Task: estimate the RPBE//rev-vdW-DF2 result for CH3CCH adsorbed on Ru(10-11) (remark: the same calculation in rev-vdW-DF2 missed its lab check).
Answer: adsorption energy E_ads (negative = bound) -2.32 eV and E_f (vs. CH₄(g), H₂(g)) 2.64 eV

Q: What does RPA@PBEsol//r2SCAN+rVV10 give for RuCp2 adsorbed on α-cristobalite SiO2(101) with 4.9 F per nm² (molecularly adsorbed at 0.61 per nm²) (remark: not checked against measurements)?
A: The adsorption energy (negative if bound) is -0.30 eV.

Q: What does HSE06-D3//r2SCAN+rVV10 give for Ta(NMe2)5 adsorbed on Si(100)-(2×1), with one F on each dimer atom (molecularly adsorbed at 0.85 per nm²) (remark: not checked against measurements; at best metastable, as a reacted form is lower in r2SCAN+rVV10)?
A: The adsorption energy (negative if bound) is -0.90 eV.

Q: What does optB88-vdW//rev-vdW-DF2 give for c-CH(CH₂CH₃)CH₂CH₂CH₂CH₂CH₂/Mo(110) (remark: the same calculation in rev-vdW-DF2 missed its lab check)?
A: The adsorption energy E_ads (negative = bound) is -0.94 eV and the E_f (vs. CH₄(g), H₂(g)) is 4.08 eV.

Q: What does r2SCAN+rVV10 give for SiH2(NHtBu)2 adsorbed on hydroxylated monoclinic ZrO2(-111), with 4.5 bridging OH per nm² (molecularly adsorbed at 0.75 per nm²) (remark: not checked against measurements; a bond of the surface opens)?
A: The adsorption energy (negative if bound) is -1.86 eV.

Q: What does RPA@PBEsol//r2SCAN+rVV10 give for H₂S adsorbed at the a-Si₃N₄ surface with 4.3 nm⁻² NH₂ and 4.3 nm⁻² NH (molecularly adsorbed at 0.86 per nm²) (remark: not checked against measurements; one small patch, and a learned potential made the glass; the surface is metastable, as it has a lower form)?
A: The adsorption energy (negative if bound) is -0.32 eV.

Q: What does vdW-DF2 give for SiPh(OMe)3 adsorbed on TiN(111), with a full layer of O in the places of the next N, and H on one O in three (molecularly adsorbed at 0.62 per nm²) (remark: not checked against measurements; an idealized termination)?
A: The adsorption energy (negative if bound) is -1.19 eV.

Q: What does ωB97M-V//r2SCAN+rVV10 give for CH₂F₂ on am-HfO₂ with a surface OH concentration of 6.7×10¹⁴ cm⁻² (molecularly adsorbed at 0.84 per nm²) (remark: not checked against measurements; one small patch, and a learned potential made the glass)?
A: The adsorption energy (negative if bound) is -0.69 eV.

Q: What does r2SCAN+rVV10 give for 1-dimethylamino-2-propanol adsorbed on hydroxylated α-Al2O3(0001), with 15.3 bridging OH per nm² (molecularly adsorbed at 0.73 per nm²) (remark: not checked against measurements)?
A: The adsorption energy (negative if bound) is -1.04 eV.

Q: What does ωB97M-V//r2SCAN+rVV10 give for atomic N adsorbed on a free monolayer of h-BN (0.74/nm² coverage) (remark: not checked against measurements)?
A: The adsorption energy (negative if bound) is -0.08 eV and the adsorption energy per half N₂ molecule consumed, free N₂ as reference is 4.92 eV.

Q: What does optB88-vdW//rev-vdW-DF2 give for C₆H₆(ads) on Al₃Ti(110) with Al termination (remark: the same calculation in rev-vdW-DF2 missed its lab check)?
A: The adsorption energy E_ads (negative = bound) is -0.59 eV and the E_f (vs. CH₄(g), H₂(g)) is 5.69 eV.

Q: What does RPBE//rev-vdW-DF2 give for Ni(iPr-amd)2 adsorbed on Ni-terminated δ-Ni2Si(100) (axes b < a < c) (iPr-amd: N,N'-diisopropylacetamidinate) (remark: the same calculation in rev-vdW-DF2 missed its lab check)?
A: The adsorption energy E_ads (negative = bound) is 0.15 eV and the E_f (vs. Ni(s), CH₄(g), NH₃(g), H₂(g)) is 18.68 eV.

Task: estimate the vdW-DF2 result for hexamethyldisiloxane adsorbed on bare Cu(111) (molecularly adsorbed at 0.67 per nm²) (remark: the same calculation in r2SCAN+rVV10 missed its lab check).
Answer: adsorption energy (negative if bound) -0.53 eV

Q: What does HSE06-D3//r2SCAN+rVV10 give for CH₄ on the OH/H-terminated Si₀.₅Ge₀.₅(100) surface (OH on each dimer's Si, H on its Ge, on alternate sides of the row) (molecularly adsorbed at 0.82 per nm²) (remark: not checked against measurements; one random arrangement of the alloy)?
A: The adsorption energy (negative if bound) is -0.18 eV.

Q: What does HSE06-D3//r2SCAN+rVV10 give for atomic N adsorbed on a free monolayer of MoS2, with one top S in 16 missing (0.72/nm² coverage) (remark: not checked against measurements)?
A: The adsorption energy (negative if bound) is -5.86 eV and the adsorption energy per half N₂ molecule consumed, free N₂ as reference is -0.95 eV.

Q: What does optB88-vdW//rev-vdW-DF2 give for atomic Br adsorbed on Si-terminated hexagonal MoSi2(10-11) (remark: the same calculation in rev-vdW-DF2 missed its lab check; the surface itself rearranges)?
A: The adsorption energy E_ads (negative = bound) is -3.12 eV and the E_f (vs. HBr(g), H₂(g)) is -1.49 eV.

Task: estimate the r2SCAN+rVV10 result for SiMe3(OH) adsorbed on bare W(110) (molecularly adsorbed at 0.88 per nm²) (remark: this method missed its lab check).
Answer: adsorption energy (negative if bound) -1.24 eV

Task: estimate the RPBE//rev-vdW-DF2 result for CpH adsorbed on Al/Rh-terminated RhAl(110) (remark: the same calculation in rev-vdW-DF2 missed its lab check).
Answer: adsorption energy E_ads (negative = bound) -0.42 eV and E_f (vs. CH₄(g), H₂(g)) 6.08 eV

Task: estimate the r2SCAN+rVV10 result for XeF₂(ads) on clean Pt(111) (molecularly adsorbed at 0.94 per nm²) (remark: this method missed its lab check; a lower site may have been missed; at best metastable, as a reacted form is lower in r2SCAN+rVV10).
Answer: adsorption energy (negative if bound) -0.50 eV

Q: What does optB88-vdW//rev-vdW-DF2 give for H2 adsorbed on Si/Ti-terminated C54-TiSi2(131) (axes a < b < c) (remark: the same calculation in rev-vdW-DF2 missed its lab check)?
A: The adsorption energy E_ads (negative = bound) is -0.38 eV.

Task: estimate the r2SCAN+rVV10 result for butanal adsorbed on 4H-SiC(0001), with one OH on each top Si atom (coverage 1.02 per nm², intact) (remark: not checked against measurements; an idealized termination).
Answer: adsorption energy (negative if bound) -0.50 eV

Task: estimate the rev-vdW-DF2//r2SCAN+rVV10 result for SiMe3(OH) adsorbed on bare anatase TiO2(101) (molecularly adsorbed at 0.86 per nm²) (remark: not checked against measurements).
Answer: adsorption energy (negative if bound) -1.15 eV

Task: estimate the rev-vdW-DF2 result for Al/Ni-terminated NiAl(110) with adsorbed CH₃CH(CH₃)NC(CH₃)NC(CH₃)CH₃ (remark: this method missed its lab check).
Answer: adsorption energy E_ads (negative = bound) -1.68 eV and formation energy E_f with respect to gaseous CH₄, NH₃ and H₂ 6.21 eV

Task: estimate the ωB97M-V//r2SCAN+rVV10 result for pyridine adsorbed on fluorinated wurtzite ZnO(10-10), with 11.9 F per nm² (coverage 0.75 per nm², intact) (remark: not checked against measurements; the surface is metastable, as it has a lower form; a bond of the surface opens).
Answer: adsorption energy (negative if bound) -1.53 eV

Task: estimate the optB88-vdW//rev-vdW-DF2 result for Co(iPr-dad)2 adsorbed on Al/Co-terminated CoAl(110) (iPr-dad: 1,4-diisopropyl-1,4-diazabutadiene) (remark: the same calculation in rev-vdW-DF2 missed its lab check).
Answer: adsorption energy E_ads (negative = bound) -2.07 eV and E_f (vs. Co(s), CH₄(g), NH₃(g), H₂(g)) 13.56 eV

Task: estimate the rev-vdW-DF2 result for NiCp2 adsorbed on Ir(111), with a quarter layer of O in fcc hollows (2×2) (molecularly adsorbed at 0.98 per nm²) (remark: not checked against measurements; partly dissociated, with a bond stretched by over 18%).
Answer: adsorption energy (negative if bound) -1.66 eV

Q: What does RPBE//rev-vdW-DF2 give for CH₃F(ads) on NbSi₂(10-12) with Si termination (remark: the same calculation in rev-vdW-DF2 missed its lab check)?
A: The adsorption energy E_ads (negative = bound) is 0.16 eV and the formation energy E_f with respect to gaseous CH₄, HF and H₂ is 1.37 eV.

Task: estimate the vdW-DF2 result for atomically adsorbed nitrogen on bare β-Mo₂N(001) (0.69/nm² coverage) (remark: the same calculation in r2SCAN+rVV10 missed its lab check; the surface is metastable, as it has a lower form).
Answer: adsorption energy (negative if bound) -5.79 eV and adsorption energy per half N₂ molecule consumed, free N₂ as reference -0.67 eV

Task: estimate the r2SCAN+rVV10//rev-vdW-DF2 result for CH₃F(ads) on RuAl(100) with Al termination (remark: the same calculation in rev-vdW-DF2 missed its lab check).
Answer: adsorption energy E_ads (negative = bound) -0.37 eV and formation energy E_f with respect to gaseous CH₄, HF and H₂ 0.83 eV

Task: estimate the r2SCAN+rVV10 result for Zr(NMe2)4 adsorbed on amorphous InGaZnO4 with 6.9 OH per nm² (coverage 0.86 per nm², intact) (remark: not checked against measurements; one small patch, and a learned potential made the glass; the surface is metastable, as it has a lower form; at best metastable, as a reacted form is lower in r2SCAN+rVV10).
Answer: adsorption energy (negative if bound) -2.77 eV

Task: estimate the rev-vdW-DF2 result for the clean Ni(111) surface with adsorbed ethanol (molecularly adsorbed at 1.20 per nm²) (remark: the same calculation in r2SCAN+rVV10 missed its lab check).
Answer: adsorption energy (negative if bound) -0.66 eV